Computed values

compound, space group, method, n-type doping limit below the conduction-band bottom [eV]
AgInSiS4, I-4, "the study of doping limits (r²SCAN, against HSE06's band edges)", 0.897
Mg3V2O8, Cmce, "the study of doping limits (r²SCAN, against HSE06's band edges)", 0.41